DFT results

Within r2SCAN+D3(BJ), the (001) surface of RbBeF3 (P212121) (12.5 Å film) is found to have a valence band maximum below the vacuum level of 7.8 eV. Ru6TaTi5 (Immm, #71) was studied in DFT-LDA (remark: doubtful: the average over energy may be far from the value at the Fermi level itself, and can even change the other way), where its mean density of states in a window of roughly ±0.4 eV centred on EF equals 0.514 states/eV per atom. Within GGA-PBEsol, a neutral B self-interstitial (B_i) in uranium borocarbide (Cmcm, #63) (24-atom supercell) is found to have a mean density of states in a window of roughly ±0.4 eV centred on EF of 1.101 states/eV per atom. MoCrAs2P2 (Cm) was studied in HSEsol, where its computed band-gap energy equals 0.0 eV. Within GGA-PBEsol, GaIn5Sb6 (C2, #5) is found to have a compression modulus of 44 GPa. Within r²SCAN, a substitutional P impurity at the O site (PO) (site 2 of 3) in Au3O6Sc (P-1, #2) (P doping level: 5.56%) is found to have a unit cell dimension a of 4.353 Å, a lattice parameter b of 5.829 Å, a cell length c of 5.883 Å, an average of the 3 shortest interatomic distances from the doping site of 2.044 Å and a volumetric strain based on volume per atom of 2.716 %. CoNiPd (C2/m, #12) was studied in EAM (force field), where its lowest q = 0 optical phonon frequency ν_opt (minus sign if imaginary) equals 96.13 cm⁻¹. The (010) surface of V3Al (Cmmm) (6.4 Å film) was studied in HSE (remark: doubtful: it includes the strain energy of another functional's geometry), where its surface energy equals 2.1 J/m2. The neutral O vacancy (VO) in BaMgO6SrTa (F-43m, #216) (40-atom supercell) was studied in r²SCAN, where its mean density of states in a window of roughly ±0.4 eV centred on EF equals 0.540 states/eV per atom. Within BEEF-vdW, the As4Sc5Se(010) surface (Immm, #71) (5.4 Å thick layer) is found to have a mean density of states in a window of roughly ±0.2 eV centred on EF of 0.395 states/eV per atom. RbAgO2 (Pmmm) was studied in SevenNet-l3i5 (machine-learned potential), where its VRH shear modulus G equals 17.06 GPa, its Hill-averaged Young's modulus equals 44.72 GPa, its Hill-averaged Poisson ratio equals 0.311, its polycrystalline longitudinal sound velocity equals 3.529 km/s, its isotropic aggregate VS equals 1.849 km/s and its Debye temperature ΘD from the average sound velocity equals 231.8 K. A substitutional Hf impurity at the Zr site (HfZr) (8-fold site) in Ge3OZr5 (P-31m, #162) (sublattice concentration 1/30) was studied in SCAN (remark: doubtful: it includes the strain energy of another functional's geometry), where its substitution energy E_sub equals 0.2 eV.